Simulation summary

orthorhombic AgPbBr₃(010) surface (Cmcm) by r2SCAN+rVV10 => surface energy σ 0.3 J/m^2
rutile tantalum dioxide (P4₂/mnm) by r²SCAN => elongation of the crystal's equilibrium form 1, equilibrium crystal shape (ECS) flatness 1.129, area-averaged γ of the equilibrium crystal shape (ECS) 1.30 J/m^2, formation energy E_f of 5 nm NPs -2.689 eV per atom, sphericity of the Wulff shape 0.97
monoclinic Sn₃SiO₅ (Cc) by HSE => calculated smallest direct band-gap energy Eg,dir 2.74 eV, calculated electronic band gap Eg with SOC included 2.44 eV
Ti5Rh6Al (Immm), (011) surface by r²SCAN => surface energy σ 2.3 J/m^2
triclinic KNa₂BaFeTi₃Si₄O₁₈ (P1) by r2SCAN+U => calculated band gap 2.9 eV
monoclinic CaSnGeO₅ (C2/c) by r²SCAN => elongation of the crystal's equilibrium form 1.095, equilibrium crystal shape (ECS) flatness 1.49, Wulff area fraction of the main facet family 35 %, area-averaged γ of the equilibrium crystal shape (ECS) 1.23 J/m^2, formation energy E_f of 5 nm NPs -2.169 eV per atom, sphericity of the Wulff shape 0.89
rhombohedral W₇Mo(101̄1) surface (R3̄m), sites: 1 by RPA, on RPBE's structures => ΔE_ads of H₂O at the RPA level -0.82 eV, ΔE_ads of NH₃ at the RPA level -1.24 eV, E_ads(H₂O) − E_ads(NH₃) (RPA) 0.42 eV
triclinic Li₁₆Tl₁₅Zn₁₆AuS₃₂ (P1) by r2SCANh (remark: with spin-orbit coupling) => energy relative to competing phases 66 meV per atom
InSbSe (Pnma) by r²SCAN => optical dielectric constant calculated with r2SCAN 11.99
orthorhombic TiWSi (Pnma) by r²SCAN => net magnetic moment μ 0.0 μ_B/atom
orthorhombic KSrVO₄ (potassium strontium vanadate) (Pnma) by r²SCAN => E_f -2.9 eV per atom
sulvanite Cu3NbTe4 (P-43m) by QSGW => minimum direct band gap (QSGW) 2.24 eV